Calculated properties

| crystal | space group | system | method | remark | result |
|---|---|---|---|---|---|
| Pb2Sc9N6S2 | P-3m1 | - | DFT-PBEsol | - | formation energy -1.77 eV/atom |
| Ca3TeSe2 | P63/mmc | (10-10)-oriented surface | r2SCAN+rVV10 | - | surface energy 0.71 J/m2 |
| Cs2Ta(O2)F5 | P1 | - | derived from HSE06, and from the study of self-trapping (r2SCAN+rVV10, with the carrier's self-interaction removed) | - | theoretical band gap less the depth of the self-trapped hole's level 2.36 eV |
| ordered Zr0.5Ti0.5B2 | P6/mmm | - | DFT-r2SCAN | - | bulk modulus 250 GPa |
| Cu2SiTe3 | Cc | (110) surface | r2SCAN+rVV10 | - | surface energy 0.50 J/m2 |
| NaMgAs | P4/nmm | - | DFT-r2SCAN | - | formation energy -0.79 eV/atom |
| Cu3ScS3 | P-31m | - | DFT-r2SCAN | - | density 4.87 g/cm³; energy above competing phases 13 meV/atom; cohesive energy 4.44 eV/atom |
| HfTi3O8 | P-1 | (010) surface | band alignment in G0W0 (on r2SCAN's bands) | about 0.3 eV less on a face of like energy | ionisation energy by G0W0 8.37 eV; electron affinity by G0W0 at the most stable face 4.31 eV |
| In4GaAl3P8 | P1 | - | r2SCAN+rVV10 | - | density 3.92 g/cm³; energy above competing phases 7 meV/atom; cohesive energy 3.83 eV/atom |
| Hf2TaOs | Fm-3m | - | DFT-r2SCAN | - | shear modulus 75 GPa; Young's modulus 197 GPa |
| Co3RuPd2 | P4mm | - | DFT-r2SCAN | - | formation energy 0.07 eV/atom |
| CsBaIr4As4 | P4/mmm | - | DFT-r2SCAN | - | volume 22.8 Å³/atom |